[r²SCAN] ilmenite-type NbLiO₃ (space group R-3, #148), -2% isotropic strain within the (11-20) plane: energy relative to the unstrained cell = 4.636 meV/atom, mean in-plane stress, positive in tension = -3.450 GPa